Calculated properties

Task: estimate the hybrid DFT (HSE06) result for a sulfur-for-nitrogen substitution next to an iron-for-gallium substitution (SN–FeGa) in wurtzite GaN (P63mc) (charge +1, spin 5/2, about C3v symmetry, nucleus: Ga with 3 N at 1.91 Å and 1 S at 2.26 Å, 3.75 Å from the atom with the most spin, mean of 3 alike) (remark: the isotropic part lacks core polarization).
Answer: gallium-69 hyperfine parameter along the principal axis of weakest coupling -0.95 MHz, middle principal value of A(⁶⁹Ga) by magnitude -2.58 MHz and ⁶⁹Ga principal hyperfine coupling constant (largest in magnitude) -2.96 MHz